formula; symmetry; theory; result
W4MoCr; #123; r2SCAN; "interband ε2 (3 eV) 22; interband ε2 (5 eV) 23"
ZrPd3; #221; r2SCAN; "interband ε2 (3 eV) 18; interband ε2 (5 eV) 7.8"
ZrMoGa; Imma; r2SCAN; "interband ε2 (0.5 eV) 56; interband ε2 (0.75 eV) 36; interband ε2 (1 eV) 33; interband ε2 (1.25 eV) 35; interband ε2 (1.5 eV) 34; interband ε2 (2 eV) 26"
MgRh2Ga; #123; r2SCAN; "interband ε2 (0.5 eV) 16; interband ε2 (0.75 eV) 19; interband ε2 (1 eV) 19; interband ε2 (1.25 eV) 16; interband ε2 (1.5 eV) 17; interband ε2 (2 eV) 16"